Calculated properties

Calculations on a surface Ta atom (bonded to 3 N, and to N and F of the adsorbate; 0.3 Å above the adsorbate-free surface's top heavy atom) beside reacted NF3 (split into N (on Ta) and 3 × F (on Ta)) on TaN(100) (cubic, clean, distorted) (coverage = 0.65/nm2) with PBEsol ΔSCF on r2SCAN+rVV10 geometries (remark: its lab check passed, but had no case like this; the thin slab distorts; the surface is metastable, as it has a lower form; the slab is probably too thin, so it may be 0.4 eV off; other products may be lower) yield a XPS chemical shift of Ta 4f7/2 from the substrate component of 0.70 eV.